DFT results

According to r²SCAN+rVV10, a surface O atom (bonded to Ir, and to Ta of the adsorbate; 0.7 Å above the adsorbate-free surface's top heavy atom) beside intact adsorbed TaCl5 on 0.25 ML O(fcc)/Ir(111)-(2×2) (coverage 0.98 per nm²) (remark: at best metastable, as a reacted form is lower; a bond of the surface opens) has a bond length O-Ir of 1.97 Å and a bond length O-Ta (to the adsorbate) of 1.82 Å.